Computed values

one Cr atom on free-standing pristine monolayer 1H-MoS2, at 6% biaxial tension by RPBE on r2SCAN+rVV10 geometries (remark: not checked against measurements; assumes that the spin changes freely) => penetration barrier through the sheet from the landing site 0.94 eV
zirconium diboride [P6/mmm], vacancy-mediated Ge diffusion, substitutional on the Zr site, paired with a Zr vacancy, chemical potentials limited by the elemental phases or spontaneous vacancy formation, competing compounds neglected by PBEsol on r2SCAN geometries (remark: the same calculation in r2SCAN missed its lab check; may not be converged with the cell's size; diffusion in real samples may be far faster) => activation energy of diffusion with equilibrium vacancies, Zr-rich 9.67 eV, activation energy of diffusion with equilibrium vacancies, B-rich 6.43 eV
IrF₆(ads) on (Al,Ir)-terminated IrAl(110) with CH₃CH(CH₂)CH₃(ads) already present at 2.9 nm⁻², 1.02 nm² surface supercell by rev-vdW-DF2 => shortest Ir_ads–Ir_surf distance 2.85 angstrom, minimum adsorbate–surface F–Al distance 1.77 angstrom, longest Ir–F bond in the adsorbed species 2.29 angstrom
C-type yttrium oxide, Ru interstitial, at the lowest point of the migration energy curve by DFT (r2SCAN) (remark: not checked against measurements) => relaxation volume ΔV_rel of the +1 charge state, Fermi energy at the valence band edge 8.0 Å^3, defect relaxation volume in charge state +1 at EF = E_CBM 12.4 Å^3
trinickel silicide [Pm3̄m], vanadium substitutional on Ni by optB86b-vdW on r2SCAN geometries (remark: not checked against measurements) => heat of solution of vanadium (references: bulk V and bulk Ni) 0.60 eV
Si₃N₄/Si(001) interface, N atom (bonded to 3 Si at 1.71 to 1.83 Å; 3.1 Å from the defect's centre; 0.4 Å into the Si from the interface) at an N vacancy with added 2 F (charge +1; 0.2 Å into the Si from the interface) in a stack by PBEsol ΔSCF on HSE06 geometries (remark: atoms' shifts narrowly missed their lab check; one small model of the interface) => N 1s BE shift vs. the same atom without the defect 0.43 eV, initial-state term of ΔEB(N 1s) relative to the same atom in the defect-free model 0.58 eV, N 1s chemical shift due to final-state effects, relative to the same atom in the defect-free system -0.15 eV
free-standing (100) slab of polar orthorhombic (Pca21) ZrO₂ with 6 cation layers, polar along c, 1×2 lateral cell, bare faces, 2 In for Zr with 1 O vacancy per 51 Å², dopants in the innermost layers by r2SCAN+rVV10 (remark: not checked against measurements; the doped film is only metastable; the k-mesh can miss a band edge) => IE (higher-E_vac face) 7.58 eV, E_vac − E_VBM at the surface with the lower E_vac 7.33 eV, electron affinity (EA) at the higher-vacuum-level face 3.99 eV, electron affinity of the surface with the lower vacuum level 3.74 eV, computed band gap (counting any surface states) 3.6 eV
CuAl [C2/m], randomly placed N atoms on Cu sites, 6.0 per 100 lattice sites, or 12% of the Cu sites by r2SCAN on PBEsol geometries (remark: the lattice partly rebuilt itself on relaxing) => approx. Al share of PDOS(EF) 26 %, approx. Cu share of PDOS(EF) 68 %, approx. N share of PDOS(EF) 7 %
wurtzite GaN [P63mc], Sc on Ga's site next to interstitial N, charge +1, Cs symmetry by DFT (r2SCAN) => N–N bond length at the defect 1.258 angstrom, net μ_spin 2 μB
α-cristobalite SiO2(101) with 4.9 single silanols per nm², Si atom (in ClH3NSi; bonded to H, N and Cl, and to O of the surface) of the adsorbed product of the step O-SiHCl2* + NH3 → O-SiHCl(NH2)* + HCl (earlier: SiHCl3 binds at O-H and loses Cl as HCl), coverage 0.61 per nm² by r2SCAN ΔSCF on r2SCAN+rVV10 geometries (remark: not checked against measurements; the product may have lower forms) => EB(Si 2p3/2) − EB(Si 2p3/2 of gaseous SiHCl₃, site bonded to H and 3 Cl) -1.09 eV, initial-state effect on the silicon 2p3/2 binding-energy shift with respect to Si bound to H and 3 Cl in gas-phase SiHCl₃ -0.74 eV, final-state (screening) contribution to the Si 2p3/2 binding-energy shift relative to Si bonded to H and 3 Cl in gaseous SiHCl₃ -0.35 eV
the aqueous oxidation of the Si-H bond of Si(OSiH3)2(SiH3)-H (a cluster model of silicon's native oxide) by H2O2 with NH3, 3 further explicit waters, etchant at 1 mol/L, its parts already together, multistep oxidation by LC-ωPBE-D3(BJ)/SMD//B3LYP-D4 (remark: this method missed its lab check) => ΔG‡ at 25 °C (maximum rise in G from the reactants or any prior minimum) 102.0 kJ/mol, per-bond log10 TST rate (rate in s⁻¹) for 1 M preassociated etchant at T = 25 °C -5.1
Al1 N2 Ti1 [I4₁/amd], Ga substitutional on N, ordered alloy by PBEsol on r2SCAN geometries (remark: not checked against measurements) => solution energy of Ga relative to bulk Ga and N₂ 9.31 eV
Re on Ta's site in amorphous Ta39Al14N47, mean over sites by PBEsol on r2SCAN geometries (remark: not checked against measurements; a learned potential made the glass; some hops don't start from their lowest state; sites were chosen for an easy hop of the host's atom) => binding energy to a neighboring Ta vacancy (positive = attractive) -0.24 eV, activation barrier for a jump into an adjacent vacant Ta site 1.21 eV, vacancy-mechanism activation energy referenced to Ta self-diffusion, ΔEm − Eb with Eb positive for attraction -0.07 eV
O vacancy–H complex in the interface region of Al₂O₃ on the As-terminated (001) surface of In₀.₅Ga₀.₅As, interface 1 (upper In₀.₅Ga₀.₅As(001), As-terminated, against Al₂O₃) + 2.8 Å into a-Al₂O₃ by TASK (remark: one site in one model; one charge is only metastable; the same calculation in HSE06 missed its lab check) => (+1/0) charge transition level above the VBM of In₀.₅Ga₀.₅As 1.27 eV
lutetium-doped Hf₀.₅Zr₀.₅O₂ in the polar Pca2_1 phase, Lu on 6.25% of cation sites with compensating V_O on 1.56% of O sites, (111) thin film, in-plane biaxial strain -2%, one Hf₁₅Zr₁₅Lu₂O₆₃ quasirandom supercell, homogeneous ferroelectric switching along the polar/spacer layer-exchange path by r2SCAN+rVV10 => mean anion displacement relative to the cations 0.570 angstrom, average effective charge carried by an anion during switching -1.97 e
CoSi [P213], B20 structure, in tension along [110], other stresses relaxed by DFT (r2SCAN) => deformation energy ΔE at 13.2% strain in tension 135.5 meV/atom, deformation energy ΔE at 15% strain in tension 164.3 meV/atom
reaction MoO2I2(g) + 7/3 BH3(g) → Mo(s) + 1/3 BI3(g) + 2 BH2OH(g) + HI(g) by rev-vdW-DF2 (remark: this method missed its lab check, putting depositions too far uphill) => reaction energy (electronic) -2.86 eV, ΔG_rxn (200 °C, each gas at 1 bar) -2.61 eV, ΔG_rxn (300 °C, each gas at 1 bar) -2.60 eV, ΔG_rxn (400 °C, each gas at 1 bar) -2.59 eV
monoclinic zirconia [P2₁/c], Sc substitutional on Zr, charge 0, spin 1/2, about C1 symmetry, nucleus: O with 3 Zr at 2.05 to 2.21 Å, 2.7 Å from the atom with the most spin by r2SCAN on HSE06 geometries (remark: a lower, rearranged state exists) => eQV_zz/h at the ¹⁷O nucleus -1.60 MHz, Voronoi spin population of the atom 0.075 electrons
Si₂Cl₆* dissociation to 2 SiCl₃* on the Si termination of TaSi₂(101̄2), precovered with 11.8 Si per nm², 1.53 nm² surface supercell by harmonic transition-state theory on optB88-vdW//rev-vdW-DF2 (remark: the same calculation in rev-vdW-DF2 missed its lab check on clean surfaces' barriers; may be too fast, as any rise to the separated fragments isn't counted) => log10 of the forward rate constant in s⁻¹ at 200 °C -3.3, log10 of the forward rate constant in s⁻¹ at 300 °C -0.5, log10 of the forward rate constant in s⁻¹ at 400 °C 1.5, log10 of the reactive sticking coefficient at 300 °C -10.3
c-boron nitride, missing B atom neighboring an O substitutional on N, charge +1, spin 3/2, about C3v symmetry, nucleus: N with 3 B at 1.53 Å, with the most spin, mean of 3 alike by r2SCAN on HSE06 geometries (remark: a state with opposed spins is lower; not HSE06's ground state) => ¹⁴N NQCC 2.94 MHz, Voronoi spin population of the atom 0.708 electrons
adsorbed layer of P atoms on Al-terminated NiAl(100), 1.0 nm² surface supercell by rev-vdW-DF2 (remark: not checked against measurements) => mean reaction energy per adsorbate for forming the adlayer from PH₃(g) and H₂(g), at 14.1 nm⁻² -0.64 eV
ferroelectric lithium niobate [R3c], Ca substitutional on Nb, Δμi = 0 for all elements, relative to the elemental phases by hybrid DFT (HSE06) (remark: a hybrid suits this metal reservoir poorly; not checked against measurements) => formation energy with the Fermi level at midgap 4.43 eV, defect charge state q (EF at midgap) -3 e, E_form at the VBM (q = +1) 5.21 eV, E_form at the VBM (q = -3) 12.13 eV
non-crystalline In–Ga–Zn oxide with [In]:[Ga]:[Zn] = 4:1:1, In atom (bonded to 6 O; 3.86 Å from the defect) at an O vacancy holding one H (charge -1; as H on metal; the missing O was bonded to 4 In; nearest metals In at 1.9 Å, In at 1.9 Å, In at 2.2 Å, In at 2.7 Å and In at 3.9 Å) by LAK on r2SCAN geometries (remark: such values missed their lab check, which had only other elements; a learned potential made the glass; it may ionize in a larger cell; metals trap two of the electrons, and in HSE06 such forms are almost never as stable as charge +1) => ¹¹⁵In NQCC (C_Q) -190 MHz
4H-SiC (P63mc) with Ti on 1.56% of the Si sites (7.6×10²⁰ cm⁻³), periodic array of neutral dopants, site beside 4 C (quasi-cubic), at the undoped r2SCAN lattice, site symmetry 3m, no spin-orbit coupling by DFT (r2SCAN) (remark: not checked against measurements; another form is close in energy, and other methods may prefer it) => mean position of the second-lowest Ti d resonance in the conduction band with respect to the valence band top 3.72 eV, E − EV at the bottom of the second-lowest Ti d conduction-band level 3.53 eV, top of the second-lowest Ti d-derived conduction-band level, measured from the valence band maximum 4.00 eV, fractional occupation of the second-lowest Ti d level in the CB 0.0 %, Ti-projected weight of the second-lowest Ti d level within the conduction band 35 %
a shorted capacitor of wurtzite Al0.67Sc0.33N (0001) between Ti-ended TiN(111) electrodes, 8 cation planes thick, ordered alloy with zigzag chains of the rarer cation, rock-salt TiN strained to fit the film, abrupt single-domain model, with Al in place of all the outermost cations at its top interface by RPBE on r2SCAN+rVV10 geometries (remark: not checked against measurements; the electrode is strained by up to 5.6%; such voltages were far off in lab checks, mostly with the wrong sign) => built-in bias from the top-minus-bottom electron barrier difference at zero electric displacement -0.01 V
reaction Pt(CH2CHCH2)2* → Pt(CH2CHCH2)* + CH2CHCH2* on Si-terminated PtSi(011) (axes b < a < c) precovered with 3.8 N(CH3)2 per nm², 1.58 nm² surface supercell by RPBE//rev-vdW-DF2 (remark: it binds differently on the clean surface) => change in apparent activation energy relative to the clean surface, both measured from the gas phase 3.37 eV
aqueous Al-P scission with H₃PO₄ as the etching species (Al(OH)₂(H₂O)-PH₂ cluster for AlP), 3 added explicit waters, c(etchant) = 1 mol/L, via initial addition of the new group to the metal by ωB97M-V/SMD//B3LYP-D4 (remark: this method missed its lab check; the change with temperature is unreliable; the metal has fewer neighbors than in many solids, so may react far more easily than its film; the metal may hold too few waters; ωB97M-V's barriers on metals are below measured ones) => ΔG‡ at 80 °C (maximum rise in G from the reactants or any prior minimum) 31.5 kJ/mol, base-10 logarithm of the per-bond Eyring rate in s⁻¹ at 80 °C and an etchant concentration of 1 mol L⁻¹ 8.2, ΔG‡ at 160 °C (maximum rise in G from the reactants or any prior minimum) 34.0 kJ/mol, base-10 logarithm of the per-bond Eyring rate in s⁻¹ at 160 °C and an etchant concentration of 1 mol L⁻¹ 8.8
4H-silicon carbide, F interstitial neighboring a vanadium substitutional on Si, 4H polytype, charge -2, spin 1, on the hexagonal site of Si, about Cs symmetry, nucleus: Si with 1 F at 1.86 Å and 4 C at 1.88 to 1.95 Å, 3.08 Å from the atom with the most spin, mean of 2 alike by PBEsol on HSE06 geometries (remark: the isotropic part lacks core polarization) => ²⁹Si isotropic hf coupling (Axx + Ayy + Azz)/3 -22.3 MHz, ²⁹Si dipolar hyperfine coupling T (A∥ = a_iso + 2T) -1.14 MHz
pentatitanium trisilicide [P6₃/mcm], Rh interstitial by PBEsol on r2SCAN geometries (remark: not checked against measurements) => E_sol(Rh) vs. bulk Rh 0.32 eV
non-crystalline In–Ga–Zn oxide with [In]:[Ga]:[Zn] = 1:3:2, O atom (bonded to 1 Ga and 2 Zn; 3.47 Å from the defect) at interstitial H (charge -1; as a hydroxyl; nearest metals Zn at 2.4 Å, Ga at 2.4 Å, In at 2.7 Å, Zn at 2.8 Å and Zn at 2.8 Å) by LAK on r2SCAN geometries (remark: such values missed their lab check; a learned potential made the glass; metals trap two of the electrons, and in HSE06 such forms are almost never as stable as charge +1) => ¹⁷O C_Q -2.72 MHz
cleavage of AlCl₃* into AlCl₂* and Cl* on the (111) face of Al/Sc-terminated Al₃Sc predosed with 2.5 Me-amd per square nanometre, 2.03 nm² cell, Me-amd: N,N'-dimethylacetamidinate by r2SCAN+rVV10//rev-vdW-DF2 (remark: the same calculation in rev-vdW-DF2 missed its lab check on clean surfaces' barriers; the layer rearranges into a higher form than its reference, and a lower one may exist; the saddle has no imaginary mode on a rigid slab) => barrier height from the adsorbed reactant to the transition state 0.65 eV
amorphous In-Zn oxide (In:Zn = 2:1), O atom (bonded to 3 In; 2.65 Å from the defect) at an O vacancy holding one H (charge +1; as H on metal; the missing O was bonded to 4 In; nearest metals In at 1.9 Å, In at 2.4 Å, In at 2.4 Å, In at 2.8 Å and Zn at 3.5 Å) by HSE06 on r2SCAN geometries (remark: such values missed their lab check; a learned potential made the glass) => ¹⁷O C_Q 4.54 MHz